Computed values

Crystal, Space group, System, Method, Workfunction [eV]
Ti₆PtSb, #200, (210) facet, DFT (r2SCAN), 3.90